Simulation summary

LAK on r2SCAN geometries run on Ge-doped 4H-SiC (P6₃mc, 1.0×10²¹ cm⁻³, 2.08% of C sites substituted), neutral dopant in a periodic supercell, quasi-cubic site with 4 Si neighbors, undoped r2SCAN lattice parameters, 3m site symmetry, without SOC (remark: not checked against measurements; another form is close in energy, and other methods may prefer it) finished: mean energy of the Ge p level in the valence band (above the valence band edge) = -0.28 eV, bottom of the Ge p level in the valence band (above the valence band edge) = -0.42 eV, top of the Ge p level in the valence band (above the valence band edge) = -0.13 eV, filling of the Ge p level in the valence band = 100 %, share on Ge of the Ge p level in the valence band = 27 %